hexagonal Se2Ta (P63/mmc, hexagonal) | LDA | density of states within about 0.2 eV of the Fermi level 0.788 states/eV per atom
NbWN2Cl2 (Cm), sheet, 2 layers | PBE+D3(BJ) | density of states within about 0.2 eV of the Fermi level 0.302 states/eV per atom
orthorhombic BrOTi (Pmmn, orthorhombic), two-dimensional (2D) nanosheet, 2 layers thick | vdW-DF-C09 | density of states within about 0.2 eV of the Fermi level 0.511 states/eV per atom
L10 NiZn (P4/mmm, tetragonal), (110) face, d_slab = 7.7 Å | PBE | density of states within about 0.2 eV of the Fermi level 0.473 states/eV per atom